Simulation summary

[hybrid DFT (HSE06)] clinopyroxene CaFeGe2O6: calculated band gap = 1.79 eV
[SevenNet-0 (machine-learned potential)] MgBeHg8S4Se6 (C2): transverse speed of sound in a polycrystal = 1.344 km/s, elastic Debye temperature = 149.8 K
[r2SCAN+D3(BJ)] CaLa2Cu2O6 (101) surface (I4/mmm), 7.4-Å-thick slab: calculated band gap = 0.00 eV
[PET-OMat-S (machine-learned potential)] ZrTi2Fe2Cu (I4mm): transverse speed of sound in a polycrystal = 2.682 km/s, elastic Debye temperature = 368.0 K
[AM05] PdNiCu2 (11-20) surface (R-3m), 7.8-Å-thick slab: net moment = 0.10 μB per atom
[DFT (PBEsol)] BaGeP2 (110) surface (I-42d), 5.1-Å-thick slab: electron affinity = 3.10 eV
[hybrid DFT (HSE06)] LaTa2Ir2 (I4/mmm), substitutional manganese on the iridium site (Mn_Ir), site fraction 1/10: density of states within about 0.4 eV of the Fermi level = 0.510 states/eV per atom
[DFT (r2SCAN)] Mn2Fe2Pt4Ni5 (Cm): mean distance from Fe to its 12 nearest neighbours = 2.628 Å, mean distance from Mn to its 12 nearest neighbours = 2.644 Å
[SevenNet-0 (machine-learned potential)] TaRh (100) surface (Pmma), 6.8-Å-thick slab: surface energy = 1.87 J/m²
[DFT (r2SCAN)] Mg3Sc3Rh2 (P-62m): density of states within about 0.4 eV of the Fermi level = 0.691 states/eV per atom
[DFT (r2SCAN)] Sn6AsTe3S2 (010) surface (C2/m), 12.7-Å-thick slab: mean distance to the nearest neighbour = 2.778 Å, distance between the film's outermost nuclei = 11.39 Å, shortest distance between two atoms = 2.653 Å
[DFT (r2SCAN)] Nb3MoCN2 (010) surface (Immm), 10.9-Å-thick slab: density of states within about 0.2 eV of the Fermi level = 0.417 states/eV per atom
[r2SCAN+D3(BJ)] Bi2Sb2S3Te3 (P2/m), sheet, 3 layers: calculated band gap = 0.31 eV
[hybrid DFT (HSE06)] Hf3RhCu2 (101) surface (P4/mmm), 9.2-Å-thick slab: work function = 3.77 eV
[WC] BaSrAl4Ge4 (Cmmm): calculated band gap = 0.00 eV
[DFT (r2SCAN)] LiInSi2O6 clinopyroxene, substitutional lead on the indium site (Pb_In), site fraction 1/4: substitution energy = 3.06 eV
[r2SCAN+D3(BJ)] Cd2Zn2Se3Te (R3m), Cu substituting for Cd (site 1 of 2), 1 in 8 (remark: doubtful: the moment doesn't fit the electron count, so bands are partly filled on this k-mesh): net spin moment of the cell = 0.556 μB, largest spin moment on one atom = 0.228 μB
[DFT (r2SCAN)] ordered Ga0.5Al0.5As (P3m1), neutral aluminum-site vacancy (V_Al) (site 2 of 3), 48-atom cell, chemical potentials of the pure elements (remark: doubtful): defect formation energy = 4.21 eV
[DFT-LDA] PbMn2I6 (C2/m): hole mass (harmonic mean over directions) = 0.877 m_e, largest spin moment on one atom = 4.307 μB
[HSEsol] Rh2Cu5 (C2/c), (001) surface, 10.0 Å film: calculated band gap = 0.00 eV
[rVV10] InGaSe3 (P21/m), sheet, 4 layers: cleavage energy = -0.17 J/m²
[DFT (PBEsol)] Sr2PtPd3 (R-3m), substitutional nickel on the platinum site (Ni_Pt), site fraction 1/4: substitution energy = 1.29 eV
[hybrid DFT (HSE06)] YZr2Ga (010) surface (Cmcm), 10.3-Å-thick slab (remark: doubtful: it includes the strain energy of another functional's geometry): surface energy = 0.87 J/m²
[rVV10] W2S3Te (P2/m), sheet, 2 layers: cleavage energy = 0.48 J/m²